Computed values

r2SCAN+rVV10 predicts that SnCdO$_{2}$ in Pmn2$_{1}$ has a computed bandgap of 0.6 eV.

HISS gives Al$_{3}$Y$_{2}$ in Cmcm a V/N of 22 Å^3/atom.

optB88-vdW predicts that WMo2Ni in R-3m (on the lattice of NbMo2Ni) has a N(E) within ~0.2 eV of E$_{F}$ of 0.974 states/eV per atom and a mean Fermi velocity ⟨v$_{F}$⟩ of 4.168 10⁵ m/s.

DFT-HSE06 predicts that Mo$_{2}$Ta in Fd-3m (on the lattice of TaCr2) has a ν$_{VRH}$ of 0.437, a polycrystalline longitudinal elastic wave velocity v$_{l}$ of 6.521 km s⁻¹, a transverse wave speed c$_{T}$ in a polycrystalline solid of 2.181 km s⁻¹ and a Debye temperature from elastic constants of 310.5 K.

GW (G0W0 from HSE06) predicts that alpha-cristobalite SiO2 in P41212 has a computed bandgap of 9.3 eV. In the lab, SiO2 (amorphous, fused silica) shows a band gap of 8.9 eV.

DFT-HSE06 gives Cd$_{2}$Ge$_{2}$PAs$_{3}$ in C2 a computed min. direct gap of 0.752 eV.

DFT-PBEsol gives MoFe2Pt3 in P4/mmm (-2.4% biaxial strain in the (001) plane, other dimensions held) a N(E) within ~0.2 eV of E$_{F}$ of 0.707 states/eV per atom, a spin polarization near the Fermi level of -4.43 %, a highest spin magnetic moment among all atomic sites of 2.752 Bohr magnetons and a mean in-plane stress σ$_{∥}$ (positive = tensile) of -15.84 GPa.

PBEsol+DMFT predicts that NiPtCo$_{2}$ in Pmma (at 2 GPa) has a largest lasting magnetic moment of any d shell in the paramagnetic regime of 0.916 Bohr magnetons, a maximum equal-time d-shell moment of 1.669 Bohr magnetons and a QP mass enhancement of 2.256.